Zr6AuGa in Pm-3, cubic, neutral Zr on the Au site (Zr_Au), 32-atom simulation cell / r²SCAN+D3(BJ)-ATM / density of states within about 0.4 eV of the Fermi level: 1.003 states/eV per atom
ScGa11Ge6O30 in P1, triclinic / OFR2 (remark: doubtful: it includes the strain energy of another functional's geometry) / energy of mixing from Sc2GeO5 and Ga2GeO5 in the C2/c structure: 7.573 meV/atom
rock-salt MgSe in Fm-3m / HSE / volume: 20.3 Å³/atom
Sn2ReWS6Se2 in Cm, monoclinic / rev-vdW-DF2 / formation energy: -0.33 eV/atom
KTl2TaSe4 in I-42m, Cd substituting for Tl, 25% Cd / PBEsol+SOC (remark: doubtful) / calculated widest gap near the Fermi level: 0.647 eV
RbLiWO4 in I-4, (100) surface, 5.8 Å film / r²SCAN / calculated band gap: 5.51 eV
RhPd4 in R-3m, (10-11) surface, 9.4 Å film / r²SCAN / mean distance to the nearest neighbour: 2.670 Å / distance between the film's outermost nuclei: 8.772 Å / shortest distance between two atoms: 2.619 Å
HfZrSSe3 in P3m1 / PBEsol0 / calculated widest gap near the Fermi level: 1.583 eV / calculated gap between filled and empty levels: 1.583 eV